Formula, Space group, System, Theory, Angle between two O–Si bonds at the central oxygen atom [deg]
4H-SiC, P6₃mc, "nearest-neighbor F(C)–Oᵢ pair, 4H polytype, charge 0, Cs symmetry, atom: the defect's O, with 2 Si as neighbours", r²SCAN, 147